First-principles data

## YRb3I6 (R-3)
DFT-HSE06 results
formation enthalpy: -1.73 eV/atom

## Cd5Mg2STe6 (R3m), ε_biax = +1.2% in the (0001) plane
DFT-PBEsol results
ΔE vs. the undeformed cell: 2.023 meV atom⁻¹
mean in-plane stress (negative in compression): 0.827 GPa

## SnPb4Se3Te2 (R3m)
DFT-r2SCAN results
remark: without LO-TO splitting
highest phonon wavenumber at q = 0 (without LO–TO splitting): 145 cm^-1

## Ba4Ge3O10 (I4/mmm), [110] axis strained uniaxially by -0.75%
DFT-r2SCAN results
frequency of the lowest Γ-point optical mode (negative values denote imaginary frequencies): 65.90 cm^-1

## AgAcOSe (P4/nmm), (110)-plane biaxial strain: +1.5%, cell clamped out of plane
DFT-PBEsol results
ΔE vs. the undeformed cell: 4.481 meV atom⁻¹
mean in-plane stress (negative in compression): 2.259 GPa

## Si2Al3 (R-3m), with the lattice vectors of Ga2Al3
DFT (LDA) results
density of states within about 0.2 eV of the Fermi energy: 0.410 states/eV per atom

## La2GaSi3 (Pmm2)
PET-OMAD-S (machine-learned potential) results
formation enthalpy: -0.67 eV/atom

## CoRuZrSc (F-43m)
PET-OMat-S (machine-learned potential) results
longitudinal acoustic velocity (polycrystalline average): 5.487 km/s
transverse sound velocity vt of the polycrystalline aggregate: 2.855 km/s
θD from elastic constants: 374.1 K

## ordered SnS0.4Se0.4Te0.2 (R3m), (10-10)-plane biaxial strain: +2.4%, cell clamped out of plane
GW (G0W0 from r2SCAN) results
remark: doubtful: the cells may differ in a second way, such as a distortion that only some of them made, so their differences needn't come from the stated change
calculated direct gap Eg,dir: 0.393 eV

## Mg2CdZnO4 (P-4m2), +1% uniaxial strain along [001], other dimensions held
DFT-r2SCAN results
frequency of the lowest Γ-point optical mode (negative values denote imaginary frequencies): 79.10 cm^-1
mean clamped-ion dielectric constant: 3.705
directionally averaged long-wavelength refractive index: 1.925

## Al2Pt3Sr (P6/mmm)
rMS-RPBEl results
density of states within about 0.2 eV of the Fermi energy: 0.279 states/eV per atom

## SnIn2MgAs4 (I-42m), (001)-plane biaxial strain: +1.5%, cell clamped out of plane
CHGNet 0.3.0 (machine-learned potential) results
frequency of the lowest Γ-point optical mode (negative values denote imaginary frequencies): 36.95 cm^-1

## CoRh2Ru2 (Immm)
rMS-RPBEl results
density of states within about 0.2 eV of the Fermi energy: 1.004 states/eV per atom
spin polarization ratio near the Fermi energy: -3.99 %
maximum spin magnetic moment on a single atom: 1.364 Bohr magnetons

## ordered CsBeBr2.5Cl0.5 (Cm)
DFT-PBEsol results
mean atomic volume: 32.2 Å³ per atom

## TiCuPtAl (F-43m)
DFT-HSE06 results
remark: without LO-TO splitting
highest phonon wavenumber at q = 0 (without LO–TO splitting): 290 cm^-1

## PtSnS4 (P-3m1), under 2 GPa pressure
HSE06+D3(BJ) results
calculated bandgap: 1.35 eV

## GaPdIr2 (P4/mmm)
PBEsol+SOC results
calculated bandgap: 0.00 eV

## ordered Zn0.25Cd0.75CN2 (R-3m)
DFT-PBEsol results
elastic constant C33: 290.4 GPa
elastic constant C44: 10.95 GPa
max. Γ phonon freq. (computed cell): 2059 cm^-1
ΔH_mix relative to CdCN2 (R-3m) and ZnCN2 (R-3m): 12.53 meV atom⁻¹
Voigt-Reuss-Hill Poisson ratio ν_VRH: 0.385
longitudinal acoustic velocity (polycrystalline average): 5.402 km/s

## InGaN2 (R3m), +1% biaxial strain in the (0001) plane
GFN1-xTB (tight binding) results
mean atomic volume: 15.1 Å³ per atom

## MgBaB2O5 (C2), (100)-plane biaxial strain: +1%, cell clamped out of plane
DFT-HSE06 results
frequency of the lowest Γ-point optical mode (negative values denote imaginary frequencies): 94.38 cm^-1

## CaAl2C2 (P-3m1)
TASK results
calculated direct gap Eg,dir: 2.645 eV

## Zn3BeSe2Te2 (Pmm2)
HISS+SOC results
calculated direct gap Eg,dir: 2.513 eV

## ZnLi3 (P-6m2)
HSE12s results
density of states within about 0.2 eV of the Fermi energy: 0.333 states/eV per atom
average vF: 8.944 10⁵ m/s

## RuY2LiO6 (P21/c)
DFT-HSE06 results
remark: not the ground state
net magnetic moment μ: 0.30 μ_B/atom